formula; space group; case; theory; remark; result
CaCu2Sb2O4Se2; C2/m, #12; bismuth substitutional on antimony, 1 in 8; HSE06+D3(BJ); -; substitutional energy 0.30 eV
AuSn3Sb(001) surface; P2_1/c, #14; 17.8 Å film; BEEF-vdW; doubtful: it includes the strain energy of another functional's geometry; E_surf 0.29 J/m2